[r²SCAN] YSc₂Pd₃ (space group P4/mmm), +0.8% isotropic strain within the (001) plane: mean atomic volume = 19.2 Å3/atom